crystal & symmetry & functional & remark & result \\
\hline
HfTe5 & Cm & r2SCAN+rVV10 and r2SCAN & signs depend on the cell's orientation & piezoelectric matrix element d11 (strain-charge form) -1.7 pC/N; piezoelectric matrix element d12 (strain-charge form) -3.5 pC/N; piezoelectric matrix element d13 (strain-charge form) -8.8 pC/N; piezoelectric matrix element d15 (strain-charge form) -54.1 pC/N; piezoelectric matrix element d24 (strain-charge form) -34.4 pC/N; piezoelectric matrix element d26 (strain-charge form) -84.1 pC/N \\
AlTe & R3m & r2SCAN+rVV10 and r2SCAN & signs depend on the cell's orientation & piezoelectric matrix element d15 (strain-charge form) 1.2 pC/N; piezoelectric matrix element d22 (strain-charge form) -1.7 pC/N; piezoelectric matrix element d31 (strain-charge form) 0.0 pC/N; piezoelectric matrix element d33 (strain-charge form) 0.9 pC/N \\
ZnMnGa4S8 & #5 & r2SCAN and HSE06 & signs depend on the cell's orientation & piezoelectric matrix element d14 (strain-charge form) 0.2 pC/N; piezoelectric matrix element d16 (strain-charge form) 2.5 pC/N; piezoelectric matrix element d21 (strain-charge form) 2.2 pC/N; piezoelectric matrix element d22 (strain-charge form) 0.0 pC/N; piezoelectric matrix element d23 (strain-charge form) -2.2 pC/N; piezoelectric matrix element d25 (strain-charge form) -1.3 pC/N \\
AgZn2GaO4 & #121 & r2SCAN & signs depend on the cell's orientation & piezoelectric matrix element d14 (strain-charge form) -18.0 pC/N; piezoelectric matrix element d36 (strain-charge form) -13.6 pC/N \\